First-principles data

[r2SCAN+rVV10] free-standing ZrO2 slab (parent phase: polar orthorhombic Pca21, orientation: (101), cation layers: 8), c as polar axis, positive polar surface decorated with F⁻ and negative one with H⁺, areal density 1 per 37 Å² each (remark: not checked against measurements): mid-film polar off-centering as a proportion of bulk, measured along the bulk off-centering direction = 113 %, magnitude of the in-plane relative cation–anion displacement in the middle of the slab = 0.227 Å, u_cation − u_anion at the slab center, projected on the normal pointing to the positive face = 0.234 Å
[r2SCAN+rVV10] free-standing HfO2 slab (parent phase: polar orthorhombic Pca21, orientation: (010), cation layers: 8), c as the polar axis, uptake of 2 H2O per surface in a 26 Å² cell (remark: not checked against measurements): mid-film polar off-centering as a proportion of bulk, measured along the bulk off-centering direction = 104 %, magnitude of the in-plane relative cation–anion displacement in the middle of the slab = 0.299 Å, size of the out-of-plane polar shift between the cation and anion sublattices in the middle of the film = 0.000 Å
[r2SCAN+rVV10] free-standing Hf0.5Zr0.5O2 slab (parent phase: polar orthorhombic Pca21, orientation: (001), cation layers: 2), c as the polar axis, Hf layers alternating with Zr layers, 26 Å² surface cell with 1 H⁺ bound to the negative side and 1 OH⁻ to the positive side (remark: not checked against measurements; it may have no barrier to the lower form; only metastable): mid-film polar off-centering as a proportion of bulk, measured along the bulk off-centering direction = 115 %, magnitude of the in-plane relative cation–anion displacement in the middle of the slab = 0.067 Å, u_cation − u_anion at the slab center, projected on the normal pointing to the positive face = 0.333 Å